DFT results

monoclinic Cs4Sb2O5 (Cm), n-type conduction
functional: r²SCAN + spin-orbit coupling
Seebeck coefficient at 600 K (doping 1e+18 per cm³): -710 μV/K
Seebeck coefficient at 600 K (doping 1e+19 per cm³): -512 μV/K
Seebeck coefficient at 600 K (doping 1e+20 per cm³): -318 μV/K
Seebeck coefficient at 600 K (doping 1e+21 per cm³): -144 μV/K

orthorhombic FeMnMg14O16 (Pmmm)
functional: r²SCAN+U and HSE06
static dielectric constant: 11